Computed values

TM run on CrRuFeGa (space group F-43m, cubic) finished: magnetization M = 0.27 μB/atom
DFT-r2SCAN run on MoWFe2As4 (space group Pm, monoclinic) finished: magnetization M = 0.59 μB/atom
DFT-r2SCAN run on HfCrNb2C4 (space group C2/m, monoclinic), ferromagnetic configuration finished: magnetization M = 0.28 μB/atom
DFT-PBEsol run on ScNi5 (space group P6/mmm, hexagonal) finished: magnetization M = 0.22 μB/atom